First-principles data

| Crystal | System | Functional | Remark | Result |
|---|---|---|---|---|
| InGaZnO$_4$ quenched into the amorphous state at 270 K ps⁻¹ | O atom (of a hydroxyl; neighbours Zn at 1.97 Å (which has 4 O), In at 2.29 Å (6 O), In at 2.50 Å (6 O); H at 0.987 Å; 0.99 Å from the defect) at interstitial H (charge -1; as a hydroxyl; nearest metals Zn at 2.2 Å, Zn at 2.3 Å, In at 2.5 Å, In at 2.6 Å and In at 2.7 Å) | r2SCAN ΔSCF | a learned potential made the glass; metals trap two of the electrons, and in HSE06 such forms are almost never as stable as charge +1; includes a lasting rearrangement of the glass; without the cell's charged background, about 0.2 eV higher per unit of positive charge | O 1s core-level binding energy shift relative to the O average in the defect-free film 1.08 eV |
| amorphous Al$_2$O$_3$ capped with amorphous HfO$_2$ | O atom (bonded to 3 Al at 1.79 to 1.96 Å and 1 Hf at 2.39 Å; 1.9 Å into the amorphous Al2O3 from the interface) in a stack | PBEsol ΔSCF on HSE06 geometries | atoms' shifts narrowly missed their lab check; one small model of the interface; the band offset between the layers probably has the wrong sign | O 1s chemical shift from the average binding energy in the bulk-like region of the amorphous HfO$_2$ 1.21 eV; ΔE$_B$(O 1s, initial state) relative to the amorphous HfO$_2$ interior mean 0.32 eV; total minus initial-state O 1s core-level shift (both relative to the mean line inside the amorphous HfO$_2$) 0.89 eV |
| m-hafnium dioxide | O-site F (FO), charge +1, on the O site with 3 Hf at 2.04 to 2.14 Å, atom: O with 4 Hf at 2.10 to 2.29 Å, 4.2 Å from the defect | HSE06 ΔSCF on r2SCAN geometries | such values missed their lab check | O 1s core-level shift relative to the same site in the perfect crystal 0.46 eV; O 1s core-level shift with respect to the site-averaged pristine bulk value 0.72 eV |
| amorphous InGaZn$_4$O$_7$ capped with amorphous Al$_2$O$_3$ | O atom (bonded to 3 Al at 1.73 to 2.01 Å; 1.4 Å from the defect's centre; 2.3 Å into the amorphous Al2O3 from the interface) at an O vacancy with added 2 H (charge +2; 1.4 Å into the amorphous Al2O3 from the interface) in a stack | r2SCAN ΔSCF on HSE06 geometries | atoms' shifts narrowly missed their lab check; one small model of the interface; includes a wider rearrangement of the stack | ΔBE (O 1s, same atom, with defect minus without) 1.68 eV |
| amorphous indium gallium zinc oxide with an atomic ratio of In:Ga:Zn = 2:1:2 | O atom (neighbours In at 2.05 Å (which has 5 O), In at 2.08 Å (5 O), In at 2.15 Å (6 O)), defect-free, quenched sample 3 | HSE06 ΔSCF on r2SCAN geometries | not checked against measurements; a learned potential made the glass | O 1s core-level binding energy shift relative to the O average in the defect-free film -0.30 eV |
| monoclinic ZrO2(010) between TiN(001) electrodes with 5.5 more O per nm² | O atom (bonded to 4 Zr at 2.13 to 2.34 Å; 4.5 Å into the monoclinic ZrO2(010) from the electrode's outer plane) in a stack | PBEsol ΔSCF on r2SCAN geometries | atoms' shifts narrowly missed their lab check; one small model of the interface; the shift's zero is unsure by a few tenths of an eV | O 1s XPS chemical shift referenced to the average binding energy of sites 3 to 5.5 Å from the metal in monoclinic ZrO$_2$(010) 0.31 eV; initial-state O 1s CLS vs. the mean line in m-ZrO$_2$(010) 3–5.5 Å from the metal 0.26 eV; final-state (screening) contribution to the O 1s binding energy shift with respect to the average in monoclinic ZrO$_2$(010) at 3–5.5 Å from the metal 0.05 eV |
| bare RuAl(110) surface | O atom (bonded to N) of intact adsorbed NO, coverage 1.00 per nm² | r2SCAN ΔSCF on r2SCAN+rVV10 geometries | not checked against measurements; at best metastable, as a reacted form is lower | O 1s binding energy shift relative to O bonded to 2 H in gas-phase H$_2$O, with the work function of the adsorbate-free surface added -2.94 eV; initial-state O 1s binding energy shift (vs. O bound to 2 H in gaseous H$_2$O, work function of the adsorbate-free surface added) 2.90 eV; relaxation contribution to the O 1s chemical shift relative to O bonded to 2 H in the free H$_2$O molecule, after addition of the adsorbate-free substrate's work function -5.84 eV |
| α-cristobalite SiO2(101) with 4.9 Si-CH3 per nm² | O atom (in O3; bonded to O, and to Si of the surface) of reacted O3 (turned into CH3O3 (with CH3 from the slab, on Si)), coverage 0.61 per nm² | PBEsol ΔSCF on r2SCAN+rVV10 geometries | not checked against measurements; other products may be lower; less sure, as electrons probably drifted into a level that the hole pulls down | O 1s binding energy shift relative to O bonded to O in gas-phase O$_3$ -3.94 eV |